First-principles data

At the a learned potential level, LiSrYS3 (space group C2/m) (pair: Sr Y) shows a minimum MLIP antisite pair formation energy (cells relaxed with the MLIP, not with DFT) of 0.73 eV and a machine-learned potential energy difference, lowest competing ordering minus the given structure, in cells relaxed by that potential and not by DFT (smallest cells, or any size if clearly below that structure) of 39 meV per atom. At the a learned potential level, Cu2MgSnTe4 (space group I-42m) (pair: Cu Mg) shows a minimum MLIP antisite pair formation energy (cells relaxed with the MLIP, not with DFT) of 0.25 eV and a machine-learned potential energy difference, lowest competing ordering minus the given structure, in cells relaxed by that potential and not by DFT (smallest cells, or any size if clearly below that structure) of 5 meV per atom. According to a learned potential, LaSc4Pd5 (space group P4/mmm) (pair: La Sc) has a minimum MLIP antisite pair formation energy (cells relaxed with the MLIP, not with DFT) of 0.79 eV and a machine-learned potential energy difference, lowest competing ordering minus the given structure, in cells relaxed by that potential and not by DFT (smallest cells, or any size if clearly below that structure) of 11 meV per atom.